Calculated properties

Compound	Space group	Theory	Lowest Γ-point phonon frequency excluding acoustic modes (imaginary reported as negative) [1/cm]
monoclinic Pb2HgZnSe4	Pm, #6	PET-OMat-S (machine-learned potential)	19.20
tetragonal BaCuPTe4	I-4, #82	PBEsol	24.39